the reaction (CH3)3CNH2* → CH3C(CH2)(CH3)NH2* + H* on Ru(0001) precovered with 5.9 Cl per nm² (1.02 nm² cell) was studied in optB88-vdW//rev-vdW-DF2 (remark: the same calculation in rev-vdW-DF2 missed its lab check on clean surfaces' barriers), where its activation barrier from the adsorbed reactant equals 1.00 eV and its energy of the transition state less that on the clean surface, both relative to the gas equals 0.34 eV.
the conversion of adsorbed Ir(acac)3 into adsorbed Ir(CH3C(O)CC(CH3)O)(acac)2 plus adsorbed H on Ir(211) covered beforehand with 5.5 NH per nm² (1.82 nm² cell, acac: acetylacetonate) was studied in rev-vdW-DF2 (remark: this method missed its lab check on clean surfaces' barriers; the layer rearranges into a higher form than its reference, and a lower one may exist; the search may have missed a lower arrangement of the layer), where its activation barrier from the adsorbed reactant equals 0.88 eV and its energy of the transition state less that on the clean surface, both relative to the gas equals 2.15 eV.